First-principles data

| Crystal | System | Method | Remark | Result |
|---|---|---|---|---|
| pristine Ru(0001) | C atom (in C4O4W; bonded to O and W, and to 2 Ru of the surface; one of 2 alike) of the adsorbed product of the step W(CO)5* → W(CO)4* + CO* (earlier: W(CO)6 dissociates at its bond to CO), at a coverage of 0.99/nm² | r²SCAN+rVV10 | the product may have lower forms | bond distance R(C–O) 1.23 Å; bond distance R(C–W) 2.05 Å; shortest adsorbate–surface C–Ru distance 2.09 Å; longest C–Ru(surf) bond length 2.51 Å; Δz above the uppermost heavy atom of the adsorbate-free surface 1.9 Å |
| hydroxylated (-111) surface of monoclinic HfO2 with 2.3 terminal and 2.3 bridging OH groups per nm² | C atom (in C5HF6O2; bonded to O and 2 C; one of 2 alike) of reacted hexafluoroacetylacetone (enol) (split into C5HF6O2 (on Hf) and H (on O)), at a coverage of 0.76/nm² | r²SCAN+rVV10 | other products may be lower | bond distance R(C–O) 1.24 Å; shortest C-C bond distance 1.40 Å; C-C bond length (max) 1.55 Å; Δz above the uppermost heavy atom of the adsorbate-free surface 1.6 Å |